Calculated properties

## MgNi3(P2O7)2 in P21/c
r²SCAN+U results
average net Bader charge per Mg atom: 1.81 e
average net Bader charge per Ni atom: 1.43 e
average net Bader charge per P atom: 3.88 e
average net Bader charge per O atom: -1.54 e

## BaCoOS in Cmcm
DFT (r2SCAN) results
magnetic moment: 0.00 μ_B/atom

## Rb3Na3CaBr8 in R-3m
r²SCAN+rVV10 shifted to the HSE06 gap results
zero-frequency electronic refractive index: 1.65
clamped-ion dielectric permittivity ε(∞): 2.71
refractive index at 589 nm: 1.67
birefringence Δn at long wavelengths: 0.008
birefringence (λ = 589 nm): 0.009
ν_d: 37

## Al3La2Pt4Sn in P-4m2
DFT (r2SCAN) results
average net Bader charge per La atom: 1.66 e
average net Bader charge per Pt atom: -2.26 e
average net Bader charge per Al atom: 1.79 e
average net Bader charge per Sn atom: 0.37 e

## Al7Au3La in R-3c
DFT (r2SCAN) results
reflectance at 450 nm: 58 %
reflectance at 550 nm: 59 %
reflectance at 633 nm: 60 %
reflectance at 650 nm: 60 %

## ScSn2 in I4_1/amd, 119Sn Mössbauer resonance
DFT (r2SCAN) results
site-averaged isomer shift δ_IS (CaSnO3 or SnO2 reference): 2.16 mm/s

## Cl6Rb2V in Immm
hybrid DFT (HSE06) results
largest absolute integrated magnetization in any V atomic sphere: 0.94 Bohr magnetons

## Hf2N4Th in Cmcm
DFT (r2SCAN) results
cell volume per atom: 13.3 Å^3/atom

## chalcopyrite copper gallium telluride
r²SCAN+rVV10 results
EFG asymmetry parameter η at the Te site: 0.73

## O12Ra3U4 in C2/m
r²SCAN+U results
cell volume per atom: 18.2 Å^3/atom

## Cl6Fr2Tc in Fm-3m
r²SCAN+rVV10 results
calculated minimum direct band gap: 2.16 eV
calculated SOC-corrected band gap: 2.10 eV

## Cu3ZnCr4O12 in Im-3
r²SCAN+U results
DOS at the Fermi level: 0.49 per eV per atom